Computed values

1. PtCo3SiS2 (R-3m, no. 166), at 15 GPa: RPBE magnetic moment 0.22 μB per atom
2. Sr2WVO6 (Fm-3m, no. 225): PBE+U magnetic moment 0.00 μB per atom
3. Ni3Nb2O8 (C2/c, no. 15): PBE+U magnetic moment 0.00 μB per atom
4. IrRh2Co9 (P-62m), +0.75% biaxial strain in the (0001) plane: PBEsol magnetic moment 1.38 μB per atom
5. RuFe2Pd (P4/mmm), at 6 GPa: PBE (remark: doubtful) magnetic moment 0.00 μB per atom
6. CoRh2O4 (Fd-3m), +1% biaxial strain in the (001) plane: mBJ magnetic moment 0.00 μB per atom
7. MnFe4Co3 (Pm, no. 6), -1% strain applied along the [001] axis: PBE magnetic moment 2.16 μB per atom
8. La2MnAlO6 (P4/mmm), at 2.5 GPa: PBEsol (remark: doubtful) magnetic moment 0.35 μB per atom
9. MnFe6Co (P4/mmm), P4/mmm order with 0% unlike pairs: r²SCAN+rVV10 magnetic moment 2.64 μB per atom
10. NiMn (P4/mmm, no. 123), +0.75% strain applied along the [001] axis: PBE magnetic moment 0.00 μB per atom
11. ordered W0.75Mo0.25Fe2 (P3m1, no. 156): PBE (remark: doubtful) magnetic moment 0.40 μB per atom
12. FeCoNi2 (F-43m, no. 216): PBEsol magnetic moment 1.39 μB per atom
13. TiCrO2Br2 (Pmm2, no. 25), lattice fixed to that of TiCrO2Cl2: vdW-DF-cx+U magnetic moment 0.67 μB per atom
14. CrTiNbN3 (P3m1, no. 156), under biaxial strain of -1% in the (11-20) plane: PBEsol magnetic moment 0.36 μB per atom
15. InVTe4 (P2/m, no. 10): PBE+D3(BJ) magnetic moment 0.15 μB per atom
16. neodymium cuprate (Nd2CuO4) (I4/mmm, no. 139), under biaxial strain of +0.75% in the (001) plane: r²SCAN magnetic moment 0.82 μB per atom
17. Mn2FeNi9 (Cmmm, no. 65), (001) in-plane biaxial strain of +2%, no out-of-plane cell relaxation: PBEsol magnetic moment 1.25 μB per atom
18. MnFeNi2 (Cmmm, no. 65): PBEsol magnetic moment 0.00 μB per atom
19. CaNdV2O5 (P4/mmm, no. 123): PBEsol (remark: doubtful: the cells may be in different spin or electronic states, so their differences needn't come from the stated change) magnetic moment 0.38 μB per atom
20. BiVS4 (P-6m2, no. 187), +2.4% strain applied along the [1-100] axis: PBE+D3(BJ) magnetic moment 0.12 μB per atom
21. MnCoV2O6 (R3, no. 146): PBE+U magnetic moment 1.00 μB per atom
22. CrFeO3 (R-3, no. 148), +2.4% strain applied along the [0001] axis: WC magnetic moment 0.40 μB per atom
23. Fe4Co2PtNi (Amm2, no. 38), -3.6% strain applied along the [100] axis: PBE magnetic moment 1.88 μB per atom
24. NiPd (R-3m, no. 166): AM05 magnetic moment 0.52 μB per atom